Simulation summary

CsKAgAuCl6 (space group P42/mmc, No. 131)
functional: GGA-PBE
DOS near E_F (about ±0.4 eV): 0.210 states/eV per atom

BNbC2 (space group P63mc)
functional: PET-OMat-S (machine-learned potential)
remark: without LO-TO splitting
maximum zone-center phonon frequency (no LO-TO splitting): 808 1/cm

RuCu9Al2 (space group P-3m1, No. 164), at 5 GPa
functional: r²SCAN
atomic volume: 11.8 Å3/atom

RuRhCo2 (space group Cm)
functional: TPSS
DOS near E_F (about ±0.2 eV): 1.272 states/eV per atom
average Fermi velocity: 2.735 10⁵ m/s
electron spin polarization in an energy window around E_F: -1.96 %
maximum local spin moment: 1.491 μB

VCrSi4 (space group P2, No. 3)
functional: GGA-PBE
unit-cell parameter a: 4.490 Å
unit-cell parameter b: 12.67 Å
unit-cell edge length c: 4.500 Å
conventional unit-cell parameter β: 119.8 °

MgZnSc4O8 (space group F-43m, No. 216)
functional: MACE-MPA-0 (machine-learned potential)
modulus of rigidity (Hill average): 70.24 GPa
modulus of elasticity (Hill average): 182.1 GPa
C11: 217.8 GPa
C12: 114.4 GPa
C44: 86.25 GPa
VRH Poisson's ratio: 0.296

Hf2ZrTiN4 (space group Cm), +3% biaxial strain in the (001) plane, other dimensions held
functional: DFT-LDA
average distance from each atom to its closest neighbor: 2.199 Å
shortest bond length from Hf to its first coordination sphere: 2.197 Å
d_max from Hf to its first coordination shell: 2.282 Å

TaNbMo2S8 (space group Imm2, No. 44), -1% biaxial strain in the (010) plane
functional: rev-vdW-DF2
E_strain: 3.236 meV per atom
mean in-plane stress σ_∥ (positive = tensile): -2.800 GPa

LiZnC12 (space group P6/mmm, No. 191)
functional: GGA-PBE
formation energy per atom: -0.05 eV atom⁻¹

WSeTe, isolated sheet, +2.4% biaxial strain in its plane
functional: GGA-PBEsol
theoretical energy gap: 1.17 eV

GaB5P6 (space group Cm)
functional: r²SCAN+rVV10
theoretical minimum direct energy gap: 0.599 eV

wurtzite gallium nitride, +2% biaxial strain in the (0001) plane
functional: GGA-PBEsol
lowest optical phonon frequency at Γ (imaginary shown as negative): 140.1 1/cm
average high-frequency dielectric constant: 6.020
orientationally averaged refractive index in the long-wavelength limit: 2.454
observed: unstrained GaN (P63mc): refractive index 2.6 (at 400 nm); unstrained GaN (wurtzite, P63mc): electronic permittivity 5.35 (high-frequency)

SnSi3CGe3 (space group Cm, No. 8), -1.5% biaxial strain in the (010) plane
functional: DFT-LDA
DOS near E_F (about ±0.2 eV): 0.176 states/eV per atom

KLaHfTiO6 (space group F-43m, No. 216), at 8 GPa
functional: HSE03
theoretical energy gap: 3.69 eV

Sn3Ge3N8 (space group P-6, No. 174), -2% biaxial strain in the (0001) plane
functional: GGA-PBEsol
ε_zz (z normal to the (0001) plane): 0.545 %

CsRbFe4As4 (space group Cmmm, No. 65), -3.6% biaxial strain in the (100) plane
functional: DFT-LDA
total density of states (TDOS) at E_F: 0.882 states/eV per atom
electron spin polarization in an energy window around E_F: -71.01 %
maximum local spin moment: 0.989 μB

ScGaO3 (space group R3c, No. 161), on the lattice of InGaO3
functional: GGA-PBE
theoretical minimum direct energy gap: 3.119 eV

HfZr2TiO8 (space group C222), -3% biaxial strain in the (001) plane
functional: GGA-PBEsol
d_max from Ti to its first coordination shell: 1.982 Å
ε_zz (z normal to the (001) plane): 3.681 %

Al7As4Sb3 (space group R3m, No. 160), -0.5% biaxial strain in the (0001) plane
functional: GGA-PBE
directionally averaged hole effective mass (harmonic mean): 0.249 m_e
E_strain: 0.537 meV per atom
mean in-plane stress σ_∥ (positive = tensile): -0.646 GPa

HfTi2VO8 (space group P2, No. 3)
functional: GGA-PBEsol
atomic volume: 10.5 Å3/atom

FeTaS4 (space group P-6m2, No. 187), at 0.5 GPa
functional: GGA-PBEsol
total magnetic moment per atom: 0.25 μB/atom

Ge3STe2 (space group I4/mmm, No. 139)
functional: GGA-PBEsol
atomic volume: 23.6 Å3/atom

hexagonal Ni2In
functional: MS2
remark: doubtful
DOS near E_F (about ±0.2 eV): 0.665 states/eV per atom

wurtzite AlN (space group P63mc), -0.75% biaxial strain in the (0001) plane
functional: GGA-PBEsol
lowest optical phonon frequency at Γ (imaginary shown as negative): 231.8 1/cm
average high-frequency dielectric constant: 4.556
orientationally averaged refractive index in the long-wavelength limit: 2.135
Δn (n_e − n_o): 0.058
observed: unstrained AlN (P63mc): electronic permittivity 4.6; unstrained AlN (wurtzite, P63mc): refractive index 2.25 (at 400 nm)